PBE+D3(BJ) predicts that monoclinic ordered BeBr₀.₅Cl₁.₅ (Cm) has a volume of 23.3 Å³ per atom. PBEsol predicts that the neutral vacancy (V_C) (site 2 of 2) in hexagonal graphite (carbon) (under +3% of biaxial strain in the (0001) plane, 48-atom cell, from the pure elements) (remark: doubtful: it includes the strain energy of another functional's geometry) has a defect formation energy of 8.32 eV. PW91 gives a (100)-oriented surface of tetragonal Co₂ZrSi₂ (I4/mmm) (3.7 Å film) a work function of 4.67 eV. LAK predicts that the (11-20) surface of SnSiGe2 (R3m) (8.4 Å film, hydrogen-capped) has an ionization potential of 4.76 eV. LDA gives orthorhombic ordered Sc₀.₅Al₀.₅N (Pna2₁) a calculated smallest direct gap of 2.940 eV. r2SCAN gives rhombohedral ordered In₀.₂Ga₀.₄Al₀.₄Sb (R3m) a mean electron mass of 0.04 electron masses. WC gives C54-titanium disilicide a density of states within about 0.4 eV of the Fermi level of 0.348 states/eV per atom. r2SCAN gives a phosphorus substitutional on germanium (P_Ge) (site 3 of 7) in rhombohedral ordered Ge₀.₈₇₅Si₀.₁₂₅ (R3m) (1 in 28) a calculated gap between filled and empty levels of 0.000 eV. PBEsol predicts that a (100)-oriented surface of tetragonal WRuN (P4/nmm) (4.2 Å film) has a density of states within about 0.2 eV of the Fermi level of 0.646 states/eV per atom. PBE+D3 predicts that a neutral lead monovacancy (V_Pb) in tetragonal Li₄PbSe₂I₂ (P4/mmm) (36-atom cell, from the pure elements) (remark: doubtful: it includes the strain energy of another functional's geometry) has a defect formation energy of 2.69 eV. r2SCAN gives a (11-20)-oriented surface of hexagonal ScZn₂Te₃H (P-6m2) (7.8 Å film) a calculated band gap of 0.97 eV. PBEsol predicts that monoclinic magnesium metasilicate (C2/m) has a transverse speed of sound in a polycrystal of 5.048 km/s and an elastic Debye temperature of 773.1 K. As measured, MgSiO3 (bridgmanite, Pnma) has a transverse speed of sound of 6.69 km/s. As measured, MgSiO3 (enstatite, Pbca) has a Debye temperature of 719 K.